First-principles data

With phonons alone in r2SCAN, at 300 K, we obtain for B6 Sc2 Zn1 (space group Pmma, no. 51) (spin-orbit: if heavy) a phonon-limited resistivity at 300 K of 13.57 μΩ cm and a mean free path of electrons at 300 K in r2SCAN, with any correction for spin-orbit coupling of 13.6 nm.
With phonons alone in r2SCAN, at 300 K, we obtain for hexagonal CaGaC$_{3}$ (space group P6/mmm) (spin-orbit: if heavy) a phonon-limited resistivity at 300 K of 12.01 μΩ cm and a mean free path of electrons at 300 K in r2SCAN, with any correction for spin-orbit coupling of 20.3 nm.
With phonons alone in r2SCAN, at 300 K, we obtain for cubic Be$_{15}$AlC$_{8}$ (space group F$\bar{4}$3m) (spin-orbit: if heavy) a phonon-limited resistivity at 300 K of 5.65 μΩ cm and a mean free path of electrons at 300 K in r2SCAN, with any correction for spin-orbit coupling of 51.5 nm.
With phonons alone in PBEsol, with the spins held in order, at 300 K, we obtain for FePd3 (space group Pmmn) a phonon-limited resistivity at 300 K of 5.45 μΩ cm and a phonon-limited mean free path of electrons at 300 K of 43.2 nm.
Calculations on hexagonal Zr$_{3}$NbBe$_{2}$B$_{6}$ (space group P6/mmm) (spin-orbit: if heavy) with phonons alone in r2SCAN, at 300 K yield a phonon-limited resistivity at 300 K of 10.54 μΩ cm and a mean free path of electrons at 300 K in r2SCAN, with any correction for spin-orbit coupling of 16.9 nm.
Calculations on rhombohedral Ni$_{6}$Pd (space group R$\bar{3}$) with phonons alone in PBEsol, with the spins held in order, at 300 K yield a phonon-limited resistivity at 300 K of 2.47 μΩ cm and a phonon-limited mean free path of electrons at 300 K of 60.6 nm.
Calculations on Y3Sb2Te (space group Immm) (spin-orbit: if heavy) with the Boltzmann equation for a metal (on r2SCAN's electron-phonon coupling, with PBEsol's spin-orbit correction) yield a phonon-limited resistivity at 300 K of 20.10 μΩ cm, a phonon-limited resistivity at 300 K along the best direction in r2SCAN, with any correction for spin-orbit coupling of 19.42 μΩ cm, a ratio of the highest to the lowest resistivity by direction in r2SCAN, with any correction for spin-orbit coupling of 1.06, a mean free path of electrons at 300 K in r2SCAN, with any correction for spin-orbit coupling of 12.5 nm, a Drude lifetime of the electrons at 300 K in r2SCAN, with any correction for spin-orbit coupling of 16.2 fs and a resistivity at 300 K of a square wire 8 nm wide in r2SCAN, with any correction for spin-orbit coupling of 36.3 μΩ cm.
Calculations on hexagonal BaAu$_{2}$ (space group P6/mmm) (spin-orbit: if heavy) with the Boltzmann equation for a metal (on r2SCAN's electron-phonon coupling, with PBEsol's spin-orbit correction) yield a phonon-limited resistivity at 300 K of 20.10 μΩ cm, a phonon-limited resistivity at 300 K along the best direction in r2SCAN, with any correction for spin-orbit coupling of 16.73 μΩ cm, a ratio of the highest to the lowest resistivity by direction in r2SCAN, with any correction for spin-orbit coupling of 2.01, a mean free path of electrons at 300 K in r2SCAN, with any correction for spin-orbit coupling of 12.4 nm, a Drude lifetime of the electrons at 300 K in r2SCAN, with any correction for spin-orbit coupling of 14.4 fs and a resistivity at 300 K of a square wire 8 nm wide in r2SCAN, with any correction for spin-orbit coupling of 34.1 μΩ cm.
With phonons alone in r2SCAN, at 300 K, we obtain for tetragonal YCu$_{2}$Si$_{2}$ (space group I4/mmm) (spin-orbit: if heavy) a phonon-limited resistivity at 300 K of 9.70 μΩ cm and a mean free path of electrons at 300 K in r2SCAN, with any correction for spin-orbit coupling of 17.7 nm.
Calculations on orthorhombic Fe$_{2}$Ir$_{3}$Sn (space group Cmmm) with phonons alone in PBEsol, with the spins held in order, at 300 K yield a phonon-limited resistivity at 300 K of 51.17 μΩ cm and a phonon-limited mean free path of electrons at 300 K of 3.0 nm.
With phonons alone in r2SCAN, at 300 K, we obtain for Ti$_{2}$GaC MAX phase (space group P6$_{3}$/mmc) (spin-orbit: if heavy) a phonon-limited resistivity at 300 K of 14.70 μΩ cm and a mean free path of electrons at 300 K in r2SCAN, with any correction for spin-orbit coupling of 11.7 nm.
With the Boltzmann equation for a metal (on r2SCAN's electron-phonon coupling, with PBEsol's spin-orbit correction), we obtain for rhombohedral HfNbC$_{2}$ (space group R$\bar{3}$m) (spin-orbit: if heavy) a phonon-limited resistivity at 300 K of 21.56 μΩ cm, a phonon-limited resistivity at 300 K along the best direction in r2SCAN, with any correction for spin-orbit coupling of 19.77 μΩ cm, a ratio of the highest to the lowest resistivity by direction in r2SCAN, with any correction for spin-orbit coupling of 1.14, a mean free path of electrons at 300 K in r2SCAN, with any correction for spin-orbit coupling of 5.1 nm, a Drude lifetime of the electrons at 300 K in r2SCAN, with any correction for spin-orbit coupling of 6.7 fs and a resistivity at 300 K of a square wire 8 nm wide in r2SCAN, with any correction for spin-orbit coupling of 34.6 μΩ cm.